Computed values

compound; case; theory; remark; result
bare Ru(0001); "reaction Ru(tmm)(CO)3 → Ru(tmm)(CO)3* (between the inhibitors; Ru(tmm)(CO)3 = tricarbonyl(trimethylenemethane)ruthenium) at a full inhibitor layer of (tert-butyl)(dimethylamino)dimethylsilane (bound by SiMe2(tBu)(NMe2) → SiC8H20N* + ½ H2; 1.9 per nm²), 1.57 nm² cell"; r2SCAN+rVV10; "not checked against measurements; the inhibitors move aside, over an unknown barrier; the top may be a constrained point on the way into the layer"; "transition-state energy relative to the separated reactants 0.80 eV; activation barrier relative to the adsorbed state 1.42 eV"
pristine W(110); "reaction Hf(OiPr)4 → Hf(OiPr)3* + OiPr* (Hf(OiPr)4 = tetraisopropoxohafnium) at a full inhibitor layer of aniline (bound by aniline → C6H6N* + ½ H2; 2.7 per nm²), 1.48 nm² of surface per supercell"; r2SCAN+rVV10; not checked against measurements; "transition-state energy relative to the separated reactants 0.06 eV; activation barrier relative to the adsorbed state 1.44 eV; shift of the transition-state energy by the inhibitor, inhibited less uninhibited surface, each at its best site 3.54 eV; adsorbed-product state energy with respect to the isolated reactants -0.81 eV"
amorphous HfO2 with 6.7 OH/nm²; "reaction [C2H3O2]* + HfCpCl3 → Cl* + [C2H3O2]Hf(C5H5)Cl2* (HfCpCl3 = trichloro(cyclopentadienyl)hafnium) at a full inhibitor layer of acetic acid (bound by AcOH + OH* → C2H3O2* + H2O; 6.7 per nm²), less one molecule per cell,, 1.19 nm² of surface per supercell"; optB88-vdW//r2SCAN+rVV10; "not checked against measurements; an unconfirmed saddle; one patch of a glass that a learned potential made; other bonds change too"; "transition-state energy relative to the separated reactants 0.02 eV; activation barrier relative to the adsorbed state 1.24 eV"
dried a-SiO2 with strained, exposed Si sites and 1.4 free OH/nm²; "reaction Ru(EtCp)2 → RuC14H17* + H* (Ru(EtCp)2 = bis(ethylcyclopentadienyl)ruthenium) at a full inhibitor layer of (dimethylamino)trimethylsilane (bound by SiMe3(NMe2) → SiC3H9* + C2H6N*; 0.7 per nm²), 1.45 nm² of surface per supercell"; r2SCAN+rVV10; "not checked against measurements; an unconfirmed saddle; one patch of a glass that a learned potential made; the slab has a lower form"; "transition-state energy relative to the separated reactants 0.92 eV; activation barrier relative to the adsorbed state 1.97 eV"
bare TiN(100); "reaction CCTBA → Co2(CO)6* + C6H10* (CCTBA = dicobalt hexacarbonyl tert-butylacetylene) at a full inhibitor layer of butanethiol (bound by BuSH → C4H9S* + ½ H2; 5.6 per nm²), less one molecule per cell,, 1.78 nm² cell"; optB88-vdW//r2SCAN+rVV10; "not checked against measurements; a surface atom is drawn up, over an unknown barrier; from a constrained structure, not a true saddle; the inhibitors move aside, over an unknown barrier; the reference layer relaxed to a lower form"; transition-state energy relative to the separated reactants 5.90 eV
bare Cu(111); "reaction HfCp(NMe2)3 → C11H22HfN3* + H* (by C-H scission; HfCp(NMe2)3 = (cyclopentadienyl)tris(dimethylamido)hafnium) at a full inhibitor layer of octylphosphonic acid (bound by OctPO3H2 → PC8H18O3* + ½ H2; 5.4 per nm²), less one molecule per cell,, 1.48 nm² cell"; r2SCAN+rVV10; "not checked against measurements; a surface atom is drawn up, over an unknown barrier; from a constrained structure, not a true saddle; its electronic state is in doubt; the reference layer relaxed to a lower form"; "transition-state energy relative to the separated reactants 4.57 eV; activation barrier relative to the adsorbed state 5.18 eV; shift of the transition-state energy by the inhibitor, inhibited less uninhibited surface, each at its best site 5.21 eV"